First-principles data

Crystal, Symmetry, Case, experiment, Theory, Remark, Result
Mg₃ZnSi₄As₈, "P1, #1", -, -, GGA-PBEsol, doubtful, total (electronic + ionic) dielectric constant 12.9
epsilon-Hf₃N₂, -, -, -, rVV10, -, density of states within about 0.2 eV of the Fermi energy 0.292 states/eV per atom
SrSbO₃, "R3̄, #148", -, -, HSE, -, density 5.980 g/cm³; mean nearest-neighbor separation 2.125 angstrom; a 5.919 angstrom; cell parameter along the c axis 14.13 angstrom; Sb–neighbour distance averaged over the 6 closest atoms 2.126 angstrom
NbAu₄, "I4/m, #87", uniaxial strain ∥ [001]: -2.4%, -, PET-OMat-S (machine-learned potential), -, lowest zone-center optical phonon frequency (negative if imaginary) 68.49 1/cm
In3Al2AsSb4, R3m, -1.5% biaxial strain in the (0001) plane, -, r²SCAN, -, out-of-plane strain ε⊥ for the (0001) orientation 0.832 %
Au₂Ag₂Al, "I4/mmm, #139", -, -, PET-MAD-S 1.6 (machine-learned potential), without LO-TO splitting, highest optical phonon frequency at Γ 259 1/cm
GaAl3P2Sb2, P-4m2, +1% uniaxial strain along [001], -, r²SCAN, -, volume per atom 24.6 Å³ per atom
Rb2MgCdF6, Fm-3m, -, -, WC, -, volume per atom 15.2 Å³ per atom
yttrium sulfofluoride, "Pnma, #62", -1% biaxial strain parallel to (001), -, r²SCAN, without LO-TO splitting, highest optical phonon frequency at Γ 470 1/cm
Rb₂TaSCl₅, "I4mm, #107", -, -, r²SCAN, doubtful, CBM effective mass 1.78 m_0
YBiO₂F₂, "P4̄m2, #115", -, -, GGA-PBEsol, -, threshold energy for strong absorption (10 per micrometer) 3.865 eV; reflectivity at 589 nm 15.85 %; n at 589 nm 2.323; absorption index k at 589 nm 0.000; n at 193 nm 1.890; absorption index k at 193 nm 1.560
VTlF3, Pm-3m, -, -, AM05, -, ΔHf -2.04 eV atom⁻¹
NaSnH, P21/m, -, -, r²SCAN, without LO-TO splitting, highest optical phonon frequency at Γ 1463 1/cm
Al4NPAs2, P-42m, -, -, PBEsol+SOC, doubtful: it includes the strain energy of another functional's geometry, ΔHf -0.53 eV atom⁻¹
KRbTeSe, P3m1, -, -, RPA@r2SCAN, -, ΔHf -1.06 eV atom⁻¹
AlGa₂N₃, "Imm2, #44", -, -, DFT-LDA, -, volume per atom 10.9 Å³ per atom
PbGe₂S₆, "Fdd2, #43", -, -, GGA-PBEsol, doubtful: the cell's symmetry or starting geometry may have kept it from a lower structure, average ε∞ 8.902
Ta₄HfNb₃C₄, "P1, #1", -, -, SevenNet-l3i5 (machine-learned potential), -, GH 87.40 GPa; Hill Young's modulus EH 232.0 GPa; maximum phonon frequency at Γ (simulation cell) 657.6 1/cm; formation energy referenced to the C2/m phases of TaNbC and TaHfC -2.113 meV per atom; Poisson's ratio from the Hill-averaged bulk and shear moduli 0.327; longitudinal sound velocity vl (polycrystalline) 5.369 km s⁻¹
Sr₂Cu₂CoO₂S₂, "I4/mmm, #139", -, -, MACE-MPA-0 (machine-learned potential), doubtful: it relaxed to a cell whose proportions differ from the given one's by over 8%; without LO-TO splitting, highest optical phonon frequency at Γ 396 1/cm
Ni₅PtRh₂, "I4/mmm, #139", -, -, MACE-MPA-0 (machine-learned potential), -, elastic Debye temperature θD 415.3 K
FeAsS, P21/c, at 4.5 GPa, -, GGA-PBEsol, -, elastic Debye temperature θD 628.1 K
Ge5SSe3Te, R3m, -0.5% biaxial strain in the (0001) plane, -, PET-OMAD-S (machine-learned potential), -, volume per atom 22.2 Å³ per atom
Sn₂Ge₅Si, "P3m1, #156", uniaxial strain ∥ [0001]: +3%, -, AM05, -, E_strain 8.385 meV per atom; σ_uniaxial (tensile > 0) 3.244 GPa
Pb5SnTe6, C2/m, -, -, GGA-PBEsol, without LO-TO splitting, highest optical phonon frequency at Γ 107 1/cm
Lu₂S₂BrI, "Pmm2, #25", -, -, DSH+SOC, -, calculated minimum vertical band gap 4.347 eV
boron monophosphide, "P6̄m2, #187", -, -, DFT-LDA, -, density of states within about 0.2 eV of the Fermi energy 0.306 states/eV per atom; Fermi velocity averaged over the Fermi surface 14.23 10⁵ m/s; energy relative to zinc blende 1275 meV per atom
germanium disulphide, "Pna2₁, #33", lattice fixed to that of SiS₂, unstrained GeS2 (amorphous): refractive index = 2.2 (at 589 nm), HSE06+BSE, -, refractive index n at 589 nm with electron-hole interaction 2.701
Hf₂Ti₂In, "Immm, #71", -, -, optB88-vdW, doubtful: it includes the strain energy of another functional's geometry, formation energy referenced to the Immm phases of Ti₄In and Hf₄In 1.734 meV per atom
BaCu₂P₄, "I4/mmm, #139", -, -, HSE, -, bulk elastic modulus 79 GPa
HgAt₂, "P4₂/nmc, #137", -, -, RS-DDH, -, calculated minimum vertical band gap 1.329 eV
Cs4Mg2SnSi, Amm2, -, -, r²SCAN, -, CBM effective mass 0.32 m_0
tetragonal PbTiO3, P4mm, -0.75% uniaxial strain along [110], -, r²SCAN, -, E_strain 0.138 meV per atom; σ_uniaxial (tensile > 0) -0.937 GPa